DFT results

Formula, Symmetry, Case, Method, Remark, Result, measured
CdSe, No. 194, -, r2SCAN+rVV10, -, net magnetization 0.00 μB/atom, -
RbPdPS4, I4/mcm, -, DFT (PBE), -, calculated density 2.63 g/cm^3; E_hull (compound itself excluded from the hull) -64 meV atom⁻¹; atomization energy per atom 3.55 eV/atom, -
BeIrGe, No. 62, -, DFT (r2SCAN), -, calculated density 11.78 g/cm^3; atomization energy per atom 5.30 eV/atom; density of states at the Fermi energy 0.21 per eV per atom, -
Rb3SrCa2Bi3, Pmmn, -, DFT (PBE), -, calculated density 4.26 g/cm^3; E_hull (compound itself excluded from the hull) -9 meV atom⁻¹; atomization energy per atom 2.41 eV/atom, -
Ni3Na2O6, No. 12, -, hybrid DFT (HSE06), -, highest magnetic moment on any atom 1.69 μB; magnetisation μ_0M 0.00 T; energetic preference for ferromagnetism over the lowest-lying alternative ordering -2 meV per magnetic atom, -
IrCaNaH6, No. 216, -, DFT (r2SCAN), -, mean atomic volume 10.3 Å^3/atom, -
HgTi3N, No. 221, -, DFT (r2SCAN), -, formation energy -0.97 eV/atom, -
BeV4O8, F-43m, -, r2SCAN+U, -, mean atomic volume 9.9 Å^3/atom, -
Na2Fe3O5, P-3m1, -, r2SCAN+U, -, mean atomic volume 10.8 Å^3/atom, -
Lu3S3I2Br, Pmmn, -, DFT (PBE), -, calculated density 4.87 g/cm^3; E_hull (compound itself excluded from the hull) -1 meV atom⁻¹; atomization energy per atom 4.69 eV/atom, -
Co2LiF7, No. 15, -, r2SCAN+U, -, net magnetization 0.00 μB/atom, -
K3AlH6, I4/mmm, -, DFT (r2SCAN), -, computed bandgap energy 2.41 eV, -
beta-Ag2Te, P21/c, -, hybrid DFT (HSE06), -, net magnetization 0.00 μB/atom, -
W2NaCs3O8, No. 164, -, hybrid DFT (HSE06), -, computed bandgap energy 6.49 eV, -
LiAl2B2, R-3m, -, DFT (PBE), -, formation energy -0.09 eV/atom, -
HfCO4, No. 141, -, DFT (PBE), -, B_0 207 GPa, -
Ni3Mo2Si, No. 194, -, DFT (PBE), -, formation energy -0.34 eV/atom, -
SnTiBa2S6, No. 164, -, r2SCAN+rVV10, -, net magnetization 0.00 μB/atom, -
SnRhCoZr, No. 216, -, DFT (r2SCAN), -, formation energy -0.63 eV/atom, -
NbTiF8, No. 65, -, hybrid DFT (HSE06), -, computed bandgap energy 1.85 eV, -
IrI3, C2/m, -, r2SCAN+D4, -, mean atomic volume 33.3 Å^3/atom, -
YCa2SbO6, No. 148, -, hybrid DFT (HSE06), -, computed minimum vertical gap between the valence and conduction bands 6.18 eV; calculated density 4.82 g/cm^3; E_hull (compound itself excluded from the hull) 23 meV atom⁻¹, -
elpasolite ScKCs2Cl6, No. 225, -, r2SCAN0, -, computed bandgap energy 6.77 eV, -
ThB6, No. 221, spin polarisation off, DFT (r2SCAN), -, shear modulus 127 GPa; elastic modulus (E) 315 GPa, -
OsKCs2O6, No. 44, -, DFT (r2SCAN), the magnetic order is undecided, highest magnetic moment on any atom 0.50 μB; magnetisation μ_0M 0.06 T; energetic preference for ferromagnetism over the lowest-lying alternative ordering 0.0 meV per magnetic atom, -
PtBaSb, No. 194, -, r2SCAN+rVV10, -, net magnetization 0.00 μB/atom, -
KBr, Pm-3m, -, r2SCAN+rVV10, -, calculated density 3.25 g/cm^3; E_hull (compound itself excluded from the hull) 33 meV atom⁻¹; atomization energy per atom 3.15 eV/atom, "KBr (NaCl structure, Fm-3m): cohesive energy 2.94 eV per atom; KBr (NaCl type, Fm-3m): density 2.75 g/cm³ (293 K, X-ray)"
Zn2CuCsSe3, No. 40, -, "a calculation of effective masses (r2SCAN on HSE06's structure, without spin-orbit coupling)", -, "m*_e along the lightest axis 0.12 m_e; electron effective mass in the heaviest direction 0.13 m_e; m*_DOS,e 0.12 m_e; interband spacing to the next-higher band at the electron band edge 1.31 eV; smallest vertical gap to the next band up among states near the conduction band edge 1.16 eV; abs(E_c↑ − E_c↓) 0.00 eV", -
Ge2Si7Cl, No. 166, -, hybrid DFT (HSE06), -, computed minimum vertical gap between the valence and conduction bands 1.86 eV, -
CuLi5O3, No. 67, -, hybrid DFT (HSE06), -, computed minimum vertical gap between the valence and conduction bands 3.02 eV, -
ZnBaSi2Te6, No. 1, -, r2SCAN+rVV10, -, formation energy -0.58 eV/atom, -
Rb3LaF6, R3, -, hybrid DFT (HSE06), -, computed bandgap energy 7.96 eV, -